Co2LiGe (space group Fm-3m) was studied in DFT (r2SCAN), where its Co 3d orbital occupancy per atom equals 8.1, its occupied Co 3d band center relative to the Fermi level equals -1.51 eV, its Ge 4s orbital occupancy per atom equals 1.4, its occupied Ge 4s band center relative to the Fermi level equals -9.68 eV, its Ge 4p orbital occupancy per atom equals 3.3 and its occupied Ge 4p band center relative to the Fermi level equals -4.04 eV. Within DFT (r2SCAN), Pd9Hf2Te (space group P4/mmm) is found to have a Hf 5d orbital occupancy per atom of 2.7, an occupied Hf 5d band center relative to the Fermi level of -3.34 eV, a Pd 4d orbital occupancy per atom of 9.3, an occupied Pd 4d band center relative to the Fermi level of -3.07 eV, a Te 5s orbital occupancy per atom of 1.8 and an occupied Te 5s band center relative to the Fermi level of -12.17 eV. Mo2V2C3 (space group C2/m) was studied in DFT (r2SCAN), where its V 3d orbital occupancy per atom equals 3.8, its occupied V 3d band center relative to the Fermi level equals -3.45 eV, its Mo 4d orbital occupancy per atom equals 5.1, its occupied Mo 4d band center relative to the Fermi level equals -3.80 eV, its C 2p orbital occupancy per atom equals 3.2 and its occupied C 2p band center relative to the Fermi level equals -5.19 eV. Within DFT (r2SCAN), Ti3FeIr2GaAl2 (space group Amm2) is found to have a Ga 4s orbital occupancy per atom of 1.2, an occupied Ga 4s band center relative to the Fermi level of -7.03 eV, a Ga 4p orbital occupancy per atom of 2.5, an occupied Ga 4p band center relative to the Fermi level of -3.23 eV, an Al 3p orbital occupancy per atom of 2.4 and an occupied Al 3p band center relative to the Fermi level of -3.21 eV. PdNiCaAs2 (space group I-4m2) was studied in DFT (r2SCAN), where its Ni 3d orbital occupancy per atom equals 9.0, its occupied Ni 3d band center relative to the Fermi level equals -1.69 eV, its Pd 4d orbital occupancy per atom equals 9.3, its occupied Pd 4d band center relative to the Fermi level equals -3.81 eV, its As 4s orbital occupancy per atom equals 1.7 and its occupied As 4s band center relative to the Fermi level equals -11.95 eV. Within DFT (r2SCAN), RhPtIn (space group P63/mmc) is found to have a Rh 4d orbital occupancy per atom of 8.5, an occupied Rh 4d band center relative to the Fermi level of -2.14 eV, a Pt 5d orbital occupancy per atom of 9.0, an occupied Pt 5d band center relative to the Fermi level of -2.97 eV, an In 5s orbital occupancy per atom of 1.1 and an occupied In 5s band center relative to the Fermi level of -6.57 eV. Within DFT (r2SCAN), ordered IrSn0.25Si0.75 (space group Pm) is found to have a Si 3p orbital occupancy per atom of 2.6 and an occupied Si 3p band center relative to the Fermi level of -4.38 eV. Y2Sc2CBi2 (space group I4/mmm) was studied in DFT (r2SCAN), where its Y 4d orbital occupancy per atom equals 2.1, its Sc 3d orbital occupancy per atom equals 1.8, its occupied Sc 3d band center relative to the Fermi level equals -2.52 eV, its C 2p orbital occupancy per atom equals 3.5, its occupied C 2p band center relative to the Fermi level equals -2.87 eV and its Bi 6s orbital occupancy per atom equals 1.6.